Computed values

According to HSE06 on r2SCAN geometries, AlAs [F-43m, #216] (tensile axis ∥ [210], all other σ_ij = 0) (remark: on a coarse k-mesh that may miss the band edges) has an E_g at the highest stress reached with r2SCAN of 0.14 eV.
According to r2SCAN, GaSb [F-43m, #216] (shear plane (111), shear direction [1-10], remaining stresses zero) (remark: on a k-mesh that may miss the band edges) has a calculated band-gap energy under 0% shear deformation of 0.38 eV, a calculated band-gap energy under 1.4% shear deformation of 0.33 eV, a calculated band-gap energy under 3.5% shear deformation of 0.26 eV, a calculated band-gap energy under 7% shear deformation of 0.18 eV, a calculated band-gap energy under 10.5% shear deformation of 0.06 eV and a calculated band-gap energy under 14% shear deformation of 0.00 eV.
According to r2SCAN, cleavage fracture on (110) planes in AlN [F-43m, #216] (cleavage across an interplanar gap of 1.54 Å, exposing Al and N atoms on each side) (remark: on a k-mesh that may miss the band edges) has a calculated energy gap E_g with the separation across the cleavage plane rigidly increased by 1.05 Å of 3.32 eV, a calculated energy gap E_g with the separation across the cleavage plane rigidly increased by 1.4 Å of 2.78 eV, a calculated energy gap E_g with the separation across the cleavage plane rigidly increased by 1.9 Å of 2.24 eV, a calculated energy gap E_g with the separation across the cleavage plane rigidly increased by 2.6 Å of 1.92 eV and a calculated energy gap E_g with the separation across the cleavage plane rigidly increased by 3.6 Å of 1.85 eV.
According to r2SCAN, cleavage along a (10-10) plane doped with In at Ga sites in GaN [P63mc, #186] (hexagonal wurtzite, indium sheet concentration 1.51 atoms per nm² or 1 for every 4 primitive 2D cells, uncharged cell, split between atomic planes spaced 1.84 Å, each surface exposing both Ga and N) (remark: on a k-mesh that may miss the band edges) has a calculated energy gap E_g with the separation across the cleavage plane rigidly increased by 0.25 Å of 2.03 eV, a calculated energy gap E_g with the separation across the cleavage plane rigidly increased by 0.45 Å of 1.84 eV, a calculated energy gap E_g with the separation across the cleavage plane rigidly increased by 0.65 Å of 1.63 eV, a calculated energy gap E_g with the separation across the cleavage plane rigidly increased by 0.9 Å of 1.37 eV, a calculated energy gap E_g with the separation across the cleavage plane rigidly increased by 1.4 Å of 0.96 eV and a calculated energy gap E_g with the separation across the cleavage plane rigidly increased by 2.2 Å of 0.67 eV.
At the r2SCAN level, cleavage fracture on (111) planes in Ga2O3 [C2/m, #12] (β-Ga2O3 structure, b < c < a, β = 104°, cleaved between atomic layers 1.16 Å apart, both surfaces O-terminated) (remark: on a k-mesh that may miss the band edges) shows a calculated energy gap E_g with the separation across the cleavage plane rigidly increased by 0.15 Å of 2.81 eV, a calculated energy gap E_g with the separation across the cleavage plane rigidly increased by 0.3 Å of 2.59 eV, a calculated energy gap E_g with the separation across the cleavage plane rigidly increased by 0.45 Å of 2.36 eV, a calculated energy gap E_g with the separation across the cleavage plane rigidly increased by 0.6 Å of 2.13 eV, a calculated energy gap E_g with the separation across the cleavage plane rigidly increased by 0.8 Å of 1.86 eV and a calculated energy gap E_g with the separation across the cleavage plane rigidly increased by 1.05 Å of 1.57 eV.
At the r2SCAN level, InAs [F-43m, #216] (uniaxial strain ⊥ (111), zero transverse strain) (remark: on a coarse k-mesh that may miss the band edges) shows an E_g at the highest stress reached with r2SCAN of 0.00 eV.
According to r2SCAN, cleavage on the (310) plane of Si [Fd-3m] (a cut that shares one atomic plane's atoms between the two sides) (remark: this cut was chosen for its relaxed work, and a flat one may break fewer bonds; on a k-mesh that may miss the band edges) has a calculated energy gap E_g with the separation across the cleavage plane rigidly increased by 1.05 Å of 0.00 eV, a calculated energy gap E_g with the separation across the cleavage plane rigidly increased by 1.4 Å of 0.00 eV, a calculated energy gap E_g with the separation across the cleavage plane rigidly increased by 1.9 Å of 0.00 eV, a calculated energy gap E_g with the separation across the cleavage plane rigidly increased by 2.6 Å of 0.00 eV and a calculated energy gap E_g with the separation across the cleavage plane rigidly increased by 3.6 Å of 0.00 eV.
According to HSE06 on r2SCAN geometries, BeSe [F-43m] (in shear on (111) along [1-10], other stresses relaxed) (remark: on a coarse k-mesh that may miss the band edges) has an E_g at the highest stress reached with r2SCAN of 1.51 eV.
According to r2SCAN+rVV10, cleavage fracture on (0001) planes in WS2 [P63/mmc, #194] (2H structure, cleaved at a 3.12 Å interplanar gap, exposing sulfur on both faces) (remark: on a k-mesh that may miss the band edges) has a calculated bandgap after rigid cleavage with the two halves far apart of 1.28 eV.
At the HSE06 on r2SCAN geometries level, SiO2 [P41212, #92] (low cristobalite, [001] uniaxial tensile loading, transverse and shear stresses relaxed) (remark: past the first instability in r2SCAN; on a coarse k-mesh that may miss the band edges) shows an E_g at the highest stress reached with r2SCAN of 2.22 eV.